First-principles data

| formula | system | method | remark | initial-state Ga 1s binding-energy shift (relative to its element's mean in the defect-free film) [eV] | initial-state Ga 1s binding-energy shift (relative to the same atom without the defect) [eV] |
|---|---|---|---|---|---|
| amorphous ternary oxide containing indium and gallium in a mole ratio of 1 to 2 | Ga atom (bonded to 3 O and 1 H; to 4 O without the defect; 1.69 Å from the defect) at an O vacancy holding one H (charge +1; as H on metal; the missing O was bonded to 2 Ga; nearest metals Ga at 1.8 Å, Ga at 2.0 Å, Ga at 2.7 Å, In at 3.3 Å and In at 3.6 Å) | r²SCAN | not checked against measurements; a learned potential made the glass; without the cell's charged background, about 0.2 eV higher per unit of positive charge; with the core hole its sign may differ | 0.97 | 0.83 |
| amorphous In-Ga-Zn oxide (In:Ga:Zn = 3:1:1) | Ga atom (bonded to 5 O; to 4 O without the defect; 3.76 Å from the defect) at interstitial H (charge -1; as a hydroxyl; nearest metals In at 2.3 Å, Zn at 2.3 Å, Zn at 2.6 Å, In at 2.7 Å and In at 2.8 Å) | r²SCAN | not checked against measurements; a learned potential made the glass; it may ionize in a larger cell; metals trap two of the electrons, and in HSE06 such forms are almost never as stable as charge +1; without the cell's charged background, about 0.2 eV higher per unit of positive charge; with the core hole its sign may differ | 0.01 | -0.12 |
| amorphous ternary oxide containing indium and gallium in a mole ratio of 1 to 1 | Ga atom (bonded to 5 O; 3.70 Å from the defect) at an O vacancy holding two H (charge 0; as two H on metals; the missing O was bonded to 3 Ga; nearest metals Ga at 1.6 Å, Ga at 2.1 Å, Ga at 2.4 Å, In at 3.3 Å and Ga at 3.4 Å) | r²SCAN | not checked against measurements; a learned potential made the glass; includes a lasting rearrangement of the glass; with the core hole its sign may differ | 0.00 | 0.24 |
| a-Ga₂O₃ | Ga atom (bonded to 6 O; 3.47 Å from the defect) at an O vacancy with one H 2.9 Å away (charge -1; as H on metal; the missing O was bonded to 3 Ga; the metals nearest to the vacant site are Ga at 1.3 Å, Ga at 1.6 Å, Ga at 2.6 Å, Ga at 3.5 Å and Ga at 3.5 Å) | r²SCAN | not checked against measurements; a learned potential made the glass; metals trap two of the electrons; without the cell's charged background, about 0.2 eV higher per unit of positive charge; with the core hole its sign may differ | 0.00 | -0.31 |
| amorphous In-Ga-Zn oxide (In:Ga:Zn = 1:4:1) | Ga atom (neighbours O at 1.82, 1.82, 1.89 and 1.93 Å; nearest metal Ga at 2.99 Å; 2.37 Å from the defect) at interstitial H (charge +1; as a hydroxyl; nearest metals Ga at 2.3 Å, Ga at 2.4 Å, Ga at 2.7 Å, Ga at 3.0 Å and Ga at 3.0 Å) | r²SCAN | not checked against measurements; a learned potential made the glass; without the cell's charged background, about 0.2 eV higher per unit of positive charge; with the core hole its sign may differ | 0.33 | 0.33 |
| amorphous oxide with a metal composition of In:Ga:Zn = 1:3:6 | Ga atom (bonded to 5 O; 3.47 Å from the defect) at an O vacancy holding two H (charge +2; as one H on metal and a hydroxyl; the missing O was bonded to 4 Zn; nearest metals Zn at 1.8 Å, Zn at 2.1 Å, Zn at 2.7 Å, Zn at 2.9 Å and Ga at 3.5 Å) | r²SCAN | not checked against measurements; a learned potential made the glass; without the cell's charged background, about 0.2 eV higher per unit of positive charge; with the core hole its sign may differ | -0.03 | 0.17 |
| amorphous ternary oxide containing indium and gallium in a mole ratio of 1 to 5 | Ga atom (bonded to 4 O; 3.44 Å from the defect) at an O vacancy holding one H (charge +1; as H on metal; the missing O was bonded to 3 Ga; nearest metals Ga at 1.7 Å, Ga at 2.1 Å, Ga at 2.2 Å, Ga at 3.4 Å and Ga at 3.6 Å) | r²SCAN | not checked against measurements; a learned potential made the glass; the structure isn't a minimum in HSE06; without the cell's charged background, about 0.2 eV higher per unit of positive charge; with the core hole its sign may differ | -0.19 | 0.09 |
| amorphous In-Ga oxide (In:Ga = 3:1) | Ga atom (bonded to 5 O; 3.04 Å from the defect) at an O vacancy with one H 2.6 Å away (charge -1; as H on metal; the missing O was bonded to 3 In; the metals nearest to the vacant site are In at 1.6 Å, In at 2.2 Å, In at 2.5 Å, In at 2.8 Å and Ga at 3.0 Å) | r²SCAN | not checked against measurements; a learned potential made the glass; it may ionize in a larger cell; metals trap two of the electrons, and in HSE06 such forms are almost never as stable as charge +1; without the cell's charged background, about 0.2 eV higher per unit of positive charge; with the core hole its sign may differ | 0.05 | -0.03 |
| amorphous ternary oxide containing gallium and zinc in a mole ratio of 5 to 1 | Ga atom (bonded to 4 O; 3.74 Å from the defect) at an O vacancy (charge 0; the missing O was bonded to 3 Ga and 1 Zn; nearest metals Ga at 1.4 Å, Ga at 1.8 Å, Zn at 2.6 Å, Ga at 2.8 Å and Ga at 3.5 Å) | r²SCAN | not checked against measurements; a learned potential made the glass; includes a lasting rearrangement of the glass; with the core hole its sign may differ | 0.18 | 0.02 |
| amorphous oxide with a metal composition of In:Ga:Zn = 3:2:1 | Ga atom (neighbours O at 1.83, 1.86 and 1.89 Å; H at 1.63 Å; nearest metal Zn at 3.22 Å; 1.63 Å from the defect) at an O vacancy holding one H (charge -1; as H on metal; the missing O was bonded to 1 In, 1 Ga and 1 Zn; nearest metals Zn at 1.9 Å, Ga at 1.9 Å, In at 2.2 Å, Ga at 3.2 Å and In at 3.7 Å) | r²SCAN | not checked against measurements; a learned potential made the glass; metals trap two of the electrons, and in HSE06 such forms are almost never as stable as charge +1; without the cell's charged background, about 0.2 eV higher per unit of positive charge; with the core hole its sign may differ | 0.51 | 0.67 |
| amorphous oxide with a metal composition of In:Ga:Zn = 1:2:1 | Ga atom (bonded to 4 O; 2.92 Å from the defect) at interstitial H (charge +1; as a hydroxyl; nearest metals Zn at 2.3 Å, In at 2.4 Å, Ga at 2.6 Å, In at 2.6 Å and Ga at 2.8 Å) | r²SCAN | not checked against measurements; a learned potential made the glass; without the cell's charged background, about 0.2 eV higher per unit of positive charge; with the core hole its sign may differ | -0.22 | 0.09 |
| amorphous oxide with a metal composition of In:Ga:Zn = 2:1:3 | Ga atom (bonded to 4 O; to 5 O without the defect; 2.28 Å from the defect) at an O vacancy (charge +2; the missing O was bonded to 1 In, 1 Ga and 2 Zn; nearest metals Zn at 2.2 Å, Ga at 2.3 Å, Zn at 2.4 Å, In at 2.6 Å and Zn at 3.4 Å) | r²SCAN | not checked against measurements; a learned potential made the glass; without the cell's charged background, about 0.2 eV higher per unit of positive charge; with the core hole its sign may differ | 0.30 | 0.41 |
| amorphous Ga-Zn oxide (Ga:Zn = 2:1) | Ga atom (bonded to 4 O; 3.74 Å from the defect) at an O vacancy with one H 3.0 Å away (charge -1; as H on metal; the missing O was bonded to 2 Ga and 2 Zn; the metals nearest to the vacant site are Ga at 1.1 Å, Ga at 1.7 Å, Zn at 2.5 Å, Ga at 3.2 Å and Zn at 3.4 Å) | r²SCAN | not checked against measurements; a learned potential made the glass; metals trap two of the electrons; includes a lasting rearrangement of the glass; without the cell's charged background, about 0.2 eV higher per unit of positive charge; with the core hole its sign may differ | -0.16 | -0.20 |
| amorphous oxide with a metal composition of In:Ga:Zn = 1:3:2 | Ga atom (bonded to 4 O; 3.44 Å from the defect) at an O vacancy (charge +2; the missing O was bonded to 2 Ga and 1 Zn; nearest metals Ga at 2.0 Å, Zn at 2.2 Å, Ga at 2.2 Å, Ga at 2.9 Å and Ga at 2.9 Å) | r²SCAN | not checked against measurements; a learned potential made the glass; without the cell's charged background, about 0.2 eV higher per unit of positive charge; with the core hole its sign may differ | 0.17 | 0.26 |
| amorphous ternary oxide containing gallium and zinc in a mole ratio of 1 to 1 | Ga atom (bonded to 4 O; 3.52 Å from the defect) at interstitial H (charge -1; as a hydroxyl; nearest metals Ga at 2.4 Å, Ga at 2.6 Å, Zn at 2.7 Å, Ga at 2.8 Å and Ga at 2.8 Å) | r²SCAN | not checked against measurements; a learned potential made the glass; metals trap two of the electrons; without the cell's charged background, about 0.2 eV higher per unit of positive charge; with the core hole its sign may differ | -0.12 | 0.04 |
| amorphous oxide with a metal composition of In:Ga:Zn = 1:1:2 | Ga atom (with a share of the trapped electrons; neighbours O at 1.85, 2.00 and 2.00 Å; nearest metal In at 2.67 Å; 3.93 Å from the defect) at interstitial H (charge -1; as a hydroxyl; nearest metals Zn at 2.5 Å, Zn at 2.6 Å, Zn at 2.6 Å, Zn at 2.6 Å and In at 2.7 Å) | r²SCAN | not checked against measurements; a learned potential made the glass; it may ionize in a larger cell; metals trap two of the electrons, and in HSE06 such forms are almost never as stable as charge +1; includes a lasting rearrangement of the glass; without the cell's charged background, about 0.2 eV higher per unit of positive charge; with the core hole its sign may differ | 0.20 | 0.21 |
| amorphous oxide with a metal composition of In:Ga:Zn = 4:1:1 | Ga atom (bonded to 4 O; 3.94 Å from the defect) at an O vacancy (charge 0; the missing O was bonded to 4 In; nearest metals In at 1.6 Å, In at 1.9 Å, In at 2.0 Å, In at 2.7 Å and In at 3.6 Å) | r²SCAN | not checked against measurements; a learned potential made the glass; with the core hole its sign may differ | 0.17 | 0.10 |
| a-InGaZnO₄ | Ga atom (bonded to 4 O; 3.74 Å from the defect) at an O vacancy with one H 2.7 Å away (charge -1; as H on metal; the missing O was bonded to 1 In and 3 Zn; the metals nearest to the vacant site are In at 1.4 Å, Zn at 2.2 Å, Zn at 2.4 Å, Zn at 3.0 Å and In at 3.2 Å) | r²SCAN | not checked against measurements; a learned potential made the glass; metals trap two of the electrons, and in HSE06 such forms are almost never as stable as charge +1; includes a lasting rearrangement of the glass; without the cell's charged background, about 0.2 eV higher per unit of positive charge; with the core hole its sign may differ | -0.02 | 0.18 |
| amorphous In-Ga-Zn oxide (In:Ga:Zn = 2:3:1) | Ga atom (bonded to 4 O; 3.80 Å from the defect) at an O vacancy with one H 3.9 Å away (charge -1; as H on metal; the missing O was bonded to 1 In, 2 Ga and 1 Zn; the metals nearest to the vacant site are Zn at 1.5 Å, Ga at 1.8 Å, Ga at 2.1 Å, Zn at 2.6 Å and In at 3.6 Å) | r²SCAN | not checked against measurements; a learned potential made the glass; metals trap two of the electrons, and in HSE06 such forms are almost never as stable as charge +1; without the cell's charged background, about 0.2 eV higher per unit of positive charge; with the core hole its sign may differ | 0.32 | 0.24 |
| amorphous In-Ga-Zn oxide (In:Ga:Zn = 3:1:2) | Ga atom (neighbours O at 1.82, 1.87, 1.88, 1.93 and 2.21 Å; nearest metal Ga at 2.97 Å; 2.5 Å from the defect) at interstitial H (charge +1; as a hydroxyl; nearest metals In at 2.5 Å, Ga at 2.5 Å, In at 2.6 Å, In at 2.7 Å and Zn at 2.8 Å) | r²SCAN | not checked against measurements; a learned potential made the glass; without the cell's charged background, about 0.2 eV higher per unit of positive charge; with the core hole its sign may differ | -0.19 | -0.15 |
| amorphous In-Ga-Zn oxide (In:Ga:Zn = 2:1:1) | Ga atom (bonded to 4 O; 3.73 Å from the defect) at an O vacancy holding one H (charge -1; as H on metal; the missing O was bonded to 1 In, 1 Ga and 1 Zn; nearest metals Ga at 1.5 Å, In at 1.8 Å, Zn at 2.1 Å, In at 3.6 Å and In at 3.6 Å) | r²SCAN | not checked against measurements; a learned potential made the glass; it may ionize in a larger cell; metals trap two of the electrons, and in HSE06 such forms are almost never as stable as charge +1; without the cell's charged background, about 0.2 eV higher per unit of positive charge; with the core hole its sign may differ | 0.08 | 0.04 |
| amorphous ternary oxide containing gallium and zinc in a mole ratio of 1 to 5 | Ga atom (bonded to 4 O; 2.79 Å from the defect) at an O vacancy holding two H (charge 0; as two H on metals; the missing O was bonded to 2 Ga and 1 Zn; nearest metals Ga at 1.8 Å, Zn at 2.0 Å, Ga at 2.8 Å, Zn at 3.2 Å and Zn at 3.3 Å) | r²SCAN | not checked against measurements; a learned potential made the glass; includes a lasting rearrangement of the glass; with the core hole its sign may differ | 0.25 | 0.23 |
| amorphous oxide with a metal composition of In:Ga:Zn = 4:2:3 | Ga atom (bonded to 4 O; 3.57 Å from the defect) at interstitial H (charge -1; as a hydroxyl; nearest metals Zn at 2.4 Å, In at 2.7 Å, In at 2.8 Å, In at 2.8 Å and Ga at 3.4 Å) | r²SCAN | not checked against measurements; a learned potential made the glass; it may ionize in a larger cell; metals trap two of the electrons, and in HSE06 such forms are almost never as stable as charge +1; includes a lasting rearrangement of the glass; without the cell's charged background, about 0.2 eV higher per unit of positive charge; with the core hole its sign may differ | 0.34 | 0.23 |
| amorphous ternary oxide containing indium and gallium in a mole ratio of 2 to 1 | Ga atom (bonded to 4 O; 2.59 Å from the defect) at interstitial H (charge +1; as a hydroxyl; nearest metals Ga at 2.3 Å, In at 2.4 Å, Ga at 2.6 Å, In at 3.0 Å and In at 3.4 Å) | r²SCAN | not checked against measurements; a learned potential made the glass; without the cell's charged background, about 0.2 eV higher per unit of positive charge; with the core hole its sign may differ | -0.14 | -0.03 |